{"formula": "wurtzite aluminum nitride", "case": "complex of a nitrogen interstitial and yttrium substituting for aluminum, charge -1, Cs symmetry, local vibrational mode: the highest of 2", "xc": "r2SCAN", "share of the mode's kinetic energy (on the defect's N)": 0.45, "share of the mode's kinetic energy (on an N 1.49 Å from the defect's N)": 0.45, "share of the mode's kinetic energy (on an Al 1.75 Å from the defect's N)": 0.04, "share of the mode's kinetic energy (on a nearby Al)": 0.04, "angle of the motion from the c axis (for the defect's N) [degrees]": 80}
{"formula": "reaction of aqueous HF with Ga(OH)2(H2O)-OSn(OH)3 (a model cluster for oxides of In, Ga, Zn or Sn, including IGZO and ITO) that breaks the Ga-O bond", "case": "3 additional explicit waters, etchant concentration 1 mol/L, via initial coordination of the entering group to the metal", "xc": "ωB97M-V/C-PCM//B3LYP-D4", "remark": "this method missed its lab check; the metal has fewer neighbors than in many solids, so may react far more easily than its film; the metal may hold too few waters; ωB97M-V's barriers on metals are below measured ones; forms with a further bridge, which can be much lower, were left out", "Gibbs energy barrier at 25 °C (largest rise from the reactants or any minimum reached first) [kJ/mol]": 34.7, "log10 of the Eyring rate per bond in s⁻¹ (25 °C, 1 mol/L of etchant)": 6.7}